Computed values

When L12 TaRh3 [Pm-3m] is calculated with HSE06 hybrid DFT, the formation energy is -0.81 eV per atom.
We ran PET-OMat-S (machine-learned potential) on B2CoPd [Pmc21, #26] (m/n superlattice, m = 1, n = 1) and found that its volume is 9.2 Å³ per atom.
We ran DFT (PBEsol) on Ge2HfNi2V [Pmm2, #25] (m/n superlattice, m = 1, n = 1) and found that its density of states within about 0.4 eV of the Fermi level is 0.742 states/eV per atom, its spin polarisation near the Fermi level is 6.79 % and its largest spin moment on one atom is 0.221 μB.
When Ca3S4SeSr3Te [P1, #1] (m/n superlattice, m = 1, n = 1) is calculated with PET-OMat-S (machine-learned potential), the shear modulus (Hill average) is 30.62 GPa, the Young's modulus (Hill average) is 75.19 GPa, the highest zone-centre vibration of the computed cell is 246.1 cm⁻¹, the Poisson's ratio (Hill average) is 0.228, the longitudinal speed of sound in a polycrystal is 4.922 km/s and the transverse speed of sound in a polycrystal is 2.923 km/s.